First-principles data

HfCu2Rb2S4 (C222, no. 21), -1.5% strain applied along the [001] axis by GGA-PBEsol => E_strain 1.248 meV atom⁻¹, uniaxial stress (+ tensile, − compressive) -1.151 GPa
AgPS (Pnma), -1.2% biaxial strain in the (001) plane by PET-OMAD-S (machine-learned potential) => E_strain 1.441 meV atom⁻¹, mean in-plane stress σ_∥ (positive = tensile) -0.954 GPa
MgO (P3m1, no. 156), +3.6% shear, axes [1-100] and [11-20] by rigid-ion Morse (force field) => E_strain 1.306 meV atom⁻¹, shear stress σ_s 0.958 GPa
Al3InSbAs3 (P3m1, no. 156), under biaxial strain of -3% in the (10-10) plane by optB88-vdW => E_strain 18.62 meV atom⁻¹, mean in-plane stress σ_∥ (positive = tensile) -3.832 GPa
CuYBaS3 (Cmcm, no. 63), +1.12% shear, axes [001] and [010] by MACE-MPA-0 (machine-learned potential) => E_strain 0.029 meV atom⁻¹, shear stress σ_s 0.035 GPa
Mg2STe (R3m, no. 160), under biaxial strain of +3% in the (0001) plane by GGA-PBEsol => E_strain 11.44 meV atom⁻¹, mean in-plane stress σ_∥ (positive = tensile) 2.164 GPa
AlInSc2N4 (Pm, no. 6), +1% strain applied along the [010] axis by MACE-MPA-0 (machine-learned potential) => E_strain 0.566 meV atom⁻¹, uniaxial stress (+ tensile, − compressive) 1.324 GPa
CuRhZrSc (F-43m, no. 216), under biaxial strain of +2.25% in the (001) plane by PET-OMAD-S (machine-learned potential) => E_strain 7.307 meV atom⁻¹, mean in-plane stress σ_∥ (positive = tensile) 3.157 GPa